Calculated properties

| Compound | Space group | Functional | Remark | E_mix (ref. AuRhS2 and AuAlS2, both R-3m) [meV atom⁻¹] |
|---|---|---|---|---|
| gold aluminum rhodium sulfide (Au3AlRh2S6) | C2/m, no. 12 | HSE | doubtful: it includes the strain energy of another functional's geometry | -27.34 |